Compound; Space group; Functional; Result
NaAsF6; #148; r²SCAN+rVV10; "frequency of the lowest-lying optic mode at the zone centre 101 cm^-1; highest phonon frequency at Γ with the non-analytical term correction 751 cm^-1"
α-ZrNBr; -; r²SCAN+rVV10; electron band mass 0.53 m0